We ran HISS on an O vacancy with added N near the interface of monoclinic HfO2(001) on amorphous SiO2 (0.7 Å into the monoclinic HfO2 from interface 1) (remark: one site in one model; shallow levels aren't counted; includes a wider rearrangement of the stack; probably a metastable form; a more oxidized form may be more stable) and found that its stable charge with the Fermi level at the CBM of monoclinic HfO2 is -1 e.